When the (110) surface of δ′-Ti2N (I41/amd) (5.8 Å film) is calculated with LDA, the calculated E_gap is 0.00 eV.

When the (1 1 0) surface plane of TiCu2Al intermetallic (P4mm) (t_film = 10.3 Å) is calculated with GGA-PBE, the calculated E_gap is 0.00 eV.

We ran HSE06@PBE on a two-dimensional crystal of In2SeS (P63mc) (N = 3 layers) and found that its calculated E_gap is 1.54 eV.

We ran HSE on cubic BaTiO3 (Pm-3m) and found that its calculated E_gap is 3.09 eV. Experimentally, it has a band gap of 3.41 eV (thermal gap from high-temperature equilibrium conductivity (above 600 C), conductivity minimum vs PO2).

When a two-dimensional crystal of hafnium zirconium tin sulfide (HfZrSnS6) is calculated with GGA-PBE, the calculated E_gap is 0.76 eV.

We ran revPBE on Pt2GeSi (Pmc21) and found that its calculated E_gap is 0.00 eV.

We ran PBE0 on YScInGaN4 (P2/m) and found that its calculated E_gap is 3.52 eV.

We ran GGA-PBEsol on the B2 CoAl(1 1 0) surface (t_film = 8.0 Å) and found that its calculated E_gap is 0.00 eV. Experimentally, bulk CoAl (Pm-3m) has a band gap of 0 eV (metallic, no gap).

When calcium magnesium fluoride (CaMg3F8) (Pm-3m) is calculated with LDA, the calculated E_gap is 6.01 eV.

When a sheet of 1T-HfS2 (P-3m1) (2 layers) is calculated with PBE0@PBE, the calculated E_gap is 2.71 eV. Experiment gives bulk HfS2 (P-3m1) a band gap of 2.0 eV (indirect).

We ran PBE0@PBE on a sheet of In4Se3S and found that its calculated E_gap is 2.96 eV.

When the orthorhombic TiNiSi(0 0 1) surface (Pnma) (t_film = 10.5 Å) is calculated with GGA-PBE, the calculated E_gap is 0.00 eV.